The (101) surface plane of L10 FeNi (space group P4/mmm) was studied in RPBE, where its COOH adsorption energy (RPBE) equals -0.77 eV, its HCOO adsorption energy (RPBE) equals -1.25 eV and its E_ads(COOH) − E_ads(HCOO) (RPBE) equals 0.48 eV.
tetragonal AgCuHgSnTe₄ (space group I4̄) was studied in HSE06, where its volume per atom equals 32 Å³ per atom.